DFT results

* Co₂PtNiCu₄ in P3m1, No. 156, (112̄0) slab, thickness t = 5.1 Å: HISS work function 4.38 eV
* CdHgSeTe in Pmc2₁, No. 26, (010) slab, thickness t = 7.7 Å: hybrid DFT (HSE06) electron affinity 3.94 eV
* Zr2NiGe2 in C2/m: hybrid DFT (HSE06) (remark: doubtful: it includes the strain energy of another functional's geometry) formation energy -0.90 eV per atom
* pyrite-type GeN₂, Be_Ge, sublattice concentration 1/16: PET-OMAD-S (machine-learned potential) substitution energy 0.61 eV
* Hf₂TiSiC₄ in P3m1, No. 156, (112̄0) slab, thickness t = 5.1 Å: hybrid DFT (HSE06) calculated smallest direct gap 0.942 eV
* TiNi₂Al₅ in I4/mmm, No. 139, neutral Cᵢ, 32-atom supercell: r2SCAN+rVV10 density of states within about 0.4 eV of the Fermi level 0.301 states/eV per atom
* BaCaRh₂Ge₂ in P4mm, No. 99, Sb_Ge (site 2 of 2), sublattice concentration 1/8: r2SCAN+SOC substitution energy 0.05 eV
* YPt₂Sn, (101̄0) surface slab, around 12 Å in thickness: optPBE-vdW density of states within about 0.2 eV of the Fermi level 0.489 states/eV per atom
* Sr₆TeS₄Se in C2/m, No. 12: DFT (LDA) calculated band gap 2.12 eV
* Mg8LaZn4 in C2/m, Li substituting for Mg (12-fold site), 1 in 16: MS0 (remark: doubtful: it includes the strain energy of another functional's geometry) substitution energy -0.12 eV
* Sn₃S₂Se₄ in C2/m, No. 12: DFT (LDA) (remark: without LO-TO splitting) highest zone-center phonon frequency 298 cm⁻¹
* Ta₁₀W in C2/m, No. 12: r2SCAN+D3(BJ)-ATM density of states within about 0.4 eV of the Fermi level 1.170 states/eV per atom
* MoGe₅N₈ in Pmna, No. 53, well-separated dopants: TPSS (remark: doubtful: the moment doesn't fit the electron count, so bands are partly filled on this k-mesh) net spin moment of the cell 3.63 μB, largest spin moment on one atom 1.466 μB
* ScRh₄Ga₃ in R3̄m, No. 166: PET-OMat-S (machine-learned potential) formation energy -0.82 eV per atom
* Ti8CuNi2Pt in I4/mmm: hybrid DFT (HSE06) volume 15.0 Å³ per atom
* Ca3IrNi6B2 in C2/m, C substituting for B, 1 in 6: DFT-PBEsol substitution energy 0.79 eV
* Y₃Ag₈, (001) surface slab, approximately 11 Å thick, {210} in cubic notation, with copper replacing the outermost silver: DFT (r2SCAN) calculated band gap 0.00 eV
* IrPd₃Al₄ in R3, No. 146, Pt_Ir, sublattice concentration 1/4: DFT (r2SCAN) substitution energy -0.57 eV
* 6R-TaSe2 in R3m, Sn substituting for Ta (site 2 of 2), 1 in 8: rVV10 substitution energy 2.90 eV
* Pd₃AuSn₆ in R3̄m, No. 166, (112̄0) slab, thickness t = 8.8 Å: DFT-PBEsol work function 4.49 eV
* KHO in P2₁/c, No. 14, neutral V_O, 24-atom simulation cell, with respect to the elemental phases: mBEEF (remark: doubtful: it includes the strain energy of another functional's geometry) formation energy 3.94 eV
* B-ditantalum pentoxide, Ir_Ta, sublattice concentration 1/8: DSH (remark: doubtful: the result may have an error that comes from the set-up or the analysis) largest spin moment on one atom 0.845 μB
* Ti₈SiC₃ in R3̄m, No. 166, Ta_Ti (3-fold site), sublattice concentration 1/16: MS-B86bl density of states within about 0.4 eV of the Fermi level 0.687 states/eV per atom
* In₄AlP₄Sb in I4̄m2, No. 119: DFT (r2SCAN) lattice constant a 4.200 Å, lattice constant c 29.76 Å
* PdP₂S₆ in C2, No. 5, 2D sheet, 3-layer stack: rVV10 cleavage energy 0.35 J/m²
* Hf₂Zr₂Al₃ in P6/mmm, No. 191, Ta_Zr, sublattice concentration 1/12: DFT-PBEsol substitution energy 0.78 eV
* LiMgInO3 in Imm2: DFT (r2SCAN) lattice constant a 3.098 Å, lattice constant b 4.265 Å, lattice constant c 9.286 Å
* La₂Pd₄Zn₃In in P4̄m2, No. 115, neutral V_La, 30-atom supercell: DFT (r2SCAN) mean outward shift of the defect site's first shell of neighbours -0.020 Å, largest shift of a host atom 0.205 Å
* Y₆CuSe₃S₂ in C2/m, No. 12, (010) slab, thickness t = 17.8 Å: DFT (r2SCAN) mean distance to the nearest neighbour 2.760 Å, distance between the film's outermost nuclei 16.30 Å, shortest distance between two atoms 2.603 Å
* rhombohedral Y2Fe17N3 in R-3m, neutral Fe vacancy (site 3 of 4), 44-atom cell: DFT (r2SCAN) density of states within about 0.4 eV of the Fermi level 0.518 states/eV per atom, spin polarisation near the Fermi level -25.85 %, net spin moment of the cell 86.21 μB, largest spin moment on one atom 3.017 μB
* Ti₂Al, (010) surface slab, approximately 9 Å thick, with Cd on the outermost Al sites: DFT-PBEsol net magnetic moment 0.06 μB per atom
* Co₅Ni₃ in I4̄m2, No. 119, Al_Co (next to 6 Co and 6 Ni), sublattice concentration 1/20: DFT-PBEsol density of states within about 0.4 eV of the Fermi level 1.085 states/eV per atom, spin polarisation near the Fermi level -62.43 %, net spin moment of the cell 37.45 μB, largest spin moment on one atom 1.725 μB